crystal	symmetry	system	theory	mean atomic volume [Å3/atom]
CuNa$_3$Br$_4$	P-43m	-	PW91	31.6
HgZnS2	P63mc	+2.25% uniaxial strain along [1-100]	PBE	23.6
Al$_2$Mn$_3$La$_3$C$_2$	P-4m2	P = 8 GPa	MACE-MPA-0 (machine-learned potential)	17.7
ordered Si$_{0.5}$Ge$_{0.5}$O$_2$	P2$_1$2$_1$2	-	PBE	8.7